Calculations on In$_2$Se (Cmcm, no. 63) with r²SCAN+rVV10 yield a volume-specific absorption cross-section σ$_{abs}$/V of a small sphere in H₂O (400–700 nm) of 12 μm²/μm³ and a volume-specific absorption cross-section σ$_{abs}$/V of a small sphere in H₂O (700–1350 nm) of 4.6 μm²/μm³.

Calculations on Sc$_3$SeBr$_7$ (P3m1, no. 156) with hybrid DFT (HSE06) yield a theoretical VBM–CBM gap of 3.44 eV.

With DFT (r2SCAN), we obtain for Ca$_2$Ni$_4$RhSb$_3$ (P$\bar{4}$m2, no. 115) a bare plasma frequency ω$_{pl}$ of 3.27 eV, an rms Fermi velocity ⟨v_F²⟩^(1/2) of 3.07 ×10⁵ m/s, a ρ$_{0λ}$ product of 15.4 ×10⁻¹⁶ Ω m², a minimum plasma frequency of 1.36 eV, a plasma frequency along the direction where it is highest of 3.89 eV and a ρ × λ (best axis) of 11.1 ×10⁻¹⁶ Ω m².

With DFT (r2SCAN), we obtain for LaPt$_2$Cu (R$\bar{3}$m, no. 166) an interband contribution to ε$_2$ at 3 eV of 15 and an interband contribution to ε$_2$ at 5 eV of 7.3.